First-principles data

PbCl2-type barium bromochloride | r²SCAN0 | ΔH<sub>f</sub>: -2.80 eV/atom
SrLu<sub>2</sub>Al<sub>2</sub>O<sub>7</sub> (I4/mmm) | PBE0 | ΔH<sub>f</sub>: -3.34 eV/atom
Li2PtPb (Fm-3m) | r2SCAN meta-GGA | ΔH<sub>f</sub>: -0.43 eV/atom
Cs<sub>3</sub>NaPd<sub>2</sub>H<sub>4</sub> (Cmcm) | r2SCAN meta-GGA | ΔH<sub>f</sub>: -0.28 eV/atom
Cs<sub>5</sub>FeO<sub>4</sub> (Cmc2<sub>1</sub>) | r²SCAN+rVV10 | ΔH<sub>f</sub>: -1.47 eV/atom
RhTeBr (P3m1) | DFT (PBE) | ΔH<sub>f</sub>: -0.43 eV/atom
cinnabar HgTe (P3121) | r²SCAN+D4 | ΔH<sub>f</sub>: -0.16 eV/atom [measured: HgTe (F-43m): formation enthalpy -7.6 kcal/mol (298 K)]
KCrAs2Se7 (C2) | r2SCAN meta-GGA | ΔH<sub>f</sub>: -0.43 eV/atom
LiReN<sub>2</sub> (P6<sub>3</sub>/mmc) | r2SCAN meta-GGA | ΔH<sub>f</sub>: -0.67 eV/atom
Na<sub>3</sub>Sr<sub>2</sub>Bi<sub>5</sub>Ni<sub>2</sub>O<sub>18</sub> (Cm) | r²SCAN+U | ΔH<sub>f</sub>: -1.52 eV/atom
Y5Hf2C2N5 (R-3m), no spin | r2SCAN meta-GGA | ΔH<sub>f</sub>: -1.62 eV/atom
H<sub>2</sub>SCl<sub>2</sub>O<sub>4</sub> (Cm) | r²SCAN+D4 | ΔH<sub>f</sub>: -0.85 eV/atom
TlIrF6 (R-3m) | r2SCAN meta-GGA | ΔH<sub>f</sub>: -1.83 eV/atom
NaCaVF<sub>5</sub> (Pmc2<sub>1</sub>) | r²SCAN+U | ΔH<sub>f</sub>: -3.44 eV/atom
AlTeI<sub>7</sub> (P-1) | r²SCAN+D4 | ΔH<sub>f</sub>: -0.41 eV/atom
Ba<sub>2</sub>PN<sub>3</sub> (Cmcm) | r2SCAN meta-GGA | ΔH<sub>f</sub>: -1.01 eV/atom